First-principles data

We ran r2SCAN on hexagonal LaCl$_3$ (under 8 GPa pressure) and found that its atomic volume is 22.8 Å^3/atom.
We ran PBEsol on GeSi$_{13}$ in Cm (-4.5% (001) biaxial strain, out-of-plane dimension fixed) and found that its ⟨d$_{NN}$⟩ is 2.277 angstrom, its shortest center-to-vertex distance in the Ge coordination polyhedron is 2.313 angstrom and its maximum first-shell bond length around germanium is 2.338 angstrom.
When HfSi2O6 in C222 (-2.4% biaxial strain in the (100) plane) is calculated with PBE, the atomic volume is 17.1 Å^3/atom.
We ran LDA on NbMnCoAl in F-43m (-1.5% biaxial strain in the (001) plane, other dimensions held) and found that its lowest optical phonon frequency at Γ (imaginary shown as negative) is 245.2 cm^-1.
We ran PBE on CeTi$_2$Ga$_2$Sb in P4mm and found that its calculated band-gap energy is 0.00 eV.
We ran r2SCAN on Sr$_2$SnTiO$_6$ in P4/mmm and found that its enthalpy of formation is -2.98 eV/atom.
When InGaSSe in P3m1 (+3.6% (0001) biaxial strain, out-of-plane dimension fixed) is calculated with HSE06@PBE, the calculated band-gap energy is 0.28 eV.
When CuFeNbO$_4$ in P4$_3$22 is calculated with PBE+U, the lattice parameter along the a axis is 6.332 angstrom and the c-axis lattice parameter is 9.213 angstrom.
When B1 AlN ((110)-plane biaxial strain: -4.5%) is calculated with HSE06, the calculated band-gap energy is 4.92 eV. Experimentally, unstrained AlN (wurtzite, P63mc) has a band gap of 6.3 eV (298 K).
When a 2D sheet of Ga₄TeSSe₂ is calculated with PBE+D3(BJ) (remark: doubtful), the E$_{vac}$ − E$_{VBM}$ is 5.44 eV.
We ran r2SCAN on InGaS$_3$ in C2/m ((001)-plane biaxial strain: +0.5%) and found that its atomic volume is 22.0 Å^3/atom.
We ran RPBE on PdCu5Sn2 in Pmm2 and found that its calculated band-gap energy is 0.00 eV.